α-cristobalite SiO2(101) with 4.9 single silanols per nm², etch step (*O)2SiF2 + PF5(g) → (*O)SiF3 + *OPF4 (PF5 breaking the Si-O back bond; once the site has reacted with 1 HF), 1.63 nm² cell by transition-state theory on RPBE//r²SCAN+rVV10 (remark: r2SCAN+rVV10 missed its lab check on barriers; a barrierless path may exist) → log₁₀ of the barrier-crossing rate (s⁻¹ per free site) from the gas phase at 25 °C and 1 Torr -46.9, log₁₀ of the barrier-crossing rate (s⁻¹ per free site) from the gas phase at 250 °C and 1 Torr -27.3, log₁₀ of the barrier-crossing rate (s⁻¹ per free site) from the gas phase at 600 °C and 1 Torr -16.6